Simulation summary

AuBiS in P1 was studied in PET-OMat-S (machine-learned potential) (remark: doubtful: the cell's symmetry or starting geometry may have kept it from a lower structure), where its E$_f$ equals 0.00 eV/atom.
triclinic Ba$_2$Cu$_2$Cd$_2$Te$_5$ in P1, triclinic (ordered P1 structure with 59% unlike-atom pairs) was studied in GGA-PBEsol, where its E$_f$ equals -0.73 eV/atom.
Within PET-OMat-S (machine-learned potential), rhombohedral Sc$_3$Ag$_3$CrSe$_8$ in R$\bar{3}$m, rhombohedral (remark: without LO-TO splitting) is found to have a highest optical phonon frequency at Γ of 259 cm^-1.
trigonal Ti$_6$CO$_2$ in P$\bar{3}$1m, trigonal was studied in PET-MAD-S 1.6 (machine-learned potential), where its polycrystalline shear modulus in the Voigt-Reuss-Hill approximation equals 85.76 GPa, its E$_{VRH}$ equals 221.8 GPa, its elastic tensor component C$_{11}$ equals 294.6 GPa, its elastic tensor component C$_{12}$ equals 126.7 GPa, its elastic tensor component C$_{13}$ equals 115.8 GPa and its elastic tensor component C$_{33}$ equals 303.3 GPa.